Simulation summary

## orthorhombic Ba$_3$P$_2$O(010) surface (Pbam), Ba-terminated, with O beneath, from the bulk band edges
r²SCAN+rVV10 results
remark: The ionisation energy lies outside the usual range, so it may be wrong
electron affinity: 0.71 eV

## chalcopyrite Ga$_{0.5}$Al$_{0.5}$N, N-on-Al antisite (N$_{\mathrm{Al}}$)
r²SCAN with HSE06 band edges results
full width at half maximum of the emission band at room temperature for hole capture at charge 0: 0.67 eV